[r²SCAN+U] MnPO4 in Pnma, (101) surface, ending in 2 O over O: moment within spheres of topmost atoms (Mn) = 3.40 μB